{"formula": "Hg2Na(10-10) surface", "sg": "P6/mmm, hexagonal", "case": "13.4 Å thick layer", "xc": "PBE", "surface formation energy [J/m^2]": 0.37}
{"formula": "CGeSiSn(11-20) surface", "sg": "P3m1, trigonal", "case": "7.4 Å thick layer", "xc": "PET-OMat-S (machine-learned potential)", "surface formation energy [J/m^2]": 0.79}
{"formula": "chalcopyrite copper gallium diselenide(1 1 0) surface", "case": "8.1 Å thick layer", "xc": "PBE", "surface formation energy [J/m^2]": 0.32}
{"formula": "lanthanum lutetium oxide(0 1 0) surface", "sg": "P21/m, monoclinic", "case": "7.5 Å thick layer", "xc": "MACE-MPA-0 (machine-learned potential)", "remark": "doubtful: the cells may differ in a second way, such as a distortion that only some of them made, so their differences needn't come from the stated change", "surface formation energy [J/m^2]": 1.02}
{"formula": "beta-tungsten diphosphide(0 1 0) surface", "case": "11.1 Å thick layer", "xc": "r²SCAN", "surface formation energy [J/m^2]": 1.54}
{"formula": "B2 RhAl", "sg": "Pm-3m", "case": "(110) surface, 17.0 Å film", "xc": "PET-OMAD-S (machine-learned potential)", "surface formation energy [J/m^2]": 1.90}
{"formula": "ordered In0.5Ga0.5As0.5Sb0.5(11-20) surface", "sg": "R3m, rhombohedral", "case": "8.5 Å thick layer", "xc": "RPBE", "remark": "doubtful: it includes the strain energy of another functional's geometry", "surface formation energy [J/m^2]": 0.17}
{"formula": "β-tin nitride(0001) surface", "sg": "P63/m, hexagonal", "case": "8.7 Å thick layer", "xc": "r²SCAN", "surface formation energy [J/m^2]": 1.83}
{"formula": "2H-CuO2Sc(11-20) surface", "case": "4.8 Å thick layer", "xc": "r²SCAN", "surface formation energy [J/m^2]": 1.30}
{"formula": "PtRb2S2(1 0 0) surface", "sg": "Immm, orthorhombic", "case": "5.5 Å thick layer", "xc": "PBE", "surface formation energy [J/m^2]": 0.80}
{"formula": "rock-salt lithium chloride(1 1 0) surface", "case": "7.2 Å thick layer", "xc": "r²SCAN", "surface formation energy [J/m^2]": 0.38}
{"formula": "LiAlF4", "sg": "P-43m", "case": "(110) surface, 8.8 Å film", "xc": "SevenNet-0 (machine-learned potential)", "surface formation energy [J/m^2]": 0.27}
{"formula": "HfTiO4", "sg": "P21212", "case": "(010) surface, 10.1 Å film", "xc": "MACE-MPA-0 (machine-learned potential)", "surface formation energy [J/m^2]": 1.01}
{"formula": "C3HfNbTa(0 1 0) surface", "sg": "Imm2, orthorhombic", "case": "6.7 Å thick layer", "xc": "r²SCAN", "surface formation energy [J/m^2]": 1.65}
{"formula": "LiFe6Ge4", "sg": "R-3m", "case": "(0001) surface, 19.1 Å film", "xc": "MACE-MPA-0 (machine-learned potential)", "surface formation energy [J/m^2]": 1.42}
{"formula": "AuCu5(0 0 1) surface", "sg": "P2/m, monoclinic", "case": "6.4 Å thick layer", "xc": "PBE", "surface formation energy [J/m^2]": 1.43}
{"formula": "ordered In0.25Ga0.25Al0.5Sb(0 1 0) surface", "sg": "Cm, monoclinic", "case": "6.6 Å thick layer", "xc": "LAK", "remark": "doubtful: it includes the strain energy of another functional's geometry", "surface formation energy [J/m^2]": 0.57}
{"formula": "PdTe2", "sg": "P-3m1", "case": "(10-10) surface, 14.0 Å film", "xc": "optB88-vdW", "remark": "doubtful: it includes the strain energy of another functional's geometry", "surface formation energy [J/m^2]": 0.53}
{"formula": "silicon diselenide(1 1 0) surface", "sg": "I-42d, tetragonal", "case": "10.6 Å thick layer", "xc": "WC", "remark": "doubtful: it includes the strain energy of another functional's geometry", "surface formation energy [J/m^2]": 0.57}
{"formula": "HgZn2SeTe2", "sg": "P3m1", "case": "(11-20) surface, 6.4 Å film", "xc": "PBE", "remark": "doubtful: it includes the strain energy of another functional's geometry", "surface formation energy [J/m^2]": 0.22}
{"formula": "AlAs6Ga5(0 1 0) surface", "sg": "Cm, monoclinic", "case": "12.2 Å thick layer", "xc": "r²SCAN", "remark": "doubtful: it includes the strain energy of another functional's geometry", "surface formation energy [J/m^2]": 0.71}
{"formula": "AuHf4Zn(1 0 0) surface", "sg": "C2/m, monoclinic", "case": "5.7 Å thick layer", "xc": "PET-OMat-S (machine-learned potential)", "surface formation energy [J/m^2]": 2.21}
{"formula": "AlIn2P2Sb(11-20) surface", "sg": "P-3m1, trigonal", "case": "7.6 Å thick layer", "xc": "PET-MAD-S 1.6 (machine-learned potential)", "surface formation energy [J/m^2]": 0.32}
{"formula": "AuNi(1 1 0) surface", "sg": "P4/mmm, tetragonal", "case": "10.4 Å thick layer", "xc": "PBE", "surface formation energy [J/m^2]": 1.31}
{"formula": "rock-salt YN", "sg": "Fm-3m", "case": "(110) surface, 6.9 Å film", "xc": "PBE", "remark": "doubtful: it includes the strain energy of another functional's geometry", "surface formation energy [J/m^2]": 1.99}
{"formula": "C2MoV(10-10) surface", "sg": "R-3m, rhombohedral", "case": "5.2 Å thick layer", "xc": "PET-OMAD-S (machine-learned potential)", "surface formation energy [J/m^2]": 2.93}
{"formula": "rhombohedral antimony(0001) surface", "case": "7.3 Å thick layer", "xc": "PET-OMat-S (machine-learned potential)", "surface formation energy [J/m^2]": 0.17}
{"formula": "H4K4NiPt(1 1 0) surface", "sg": "P4/mmm, tetragonal", "case": "11.4 Å thick layer", "xc": "WC", "remark": "doubtful: it includes the strain energy of another functional's geometry", "surface formation energy [J/m^2]": 0.22}
{"formula": "D022 NbAl3", "sg": "I4/mmm", "case": "(100) surface, 3.8 Å film", "xc": "optB88-vdW", "remark": "doubtful: it includes the strain energy of another functional's geometry", "surface formation energy [J/m^2]": 2.06}
{"formula": "CHf2Mo2N(1 0 0) surface", "sg": "Cmmm, orthorhombic", "case": "10.4 Å thick layer", "xc": "PET-OMat-S (machine-learned potential)", "surface formation energy [J/m^2]": 1.72}
{"formula": "ordered Hf0.5Ti0.5Si(1 0 0) surface", "sg": "Pmn21, orthorhombic", "case": "3.7 Å thick layer", "xc": "PBE", "surface formation energy [J/m^2]": 1.97}
{"formula": "β-cobalt(0 0 1) surface", "case": "8.7 Å thick layer", "xc": "PBEsol", "surface formation energy [J/m^2]": 2.96, "expt.": "Co (Fm-3m): mean surface energy = 1.95 J/m² (solid at melting point)"}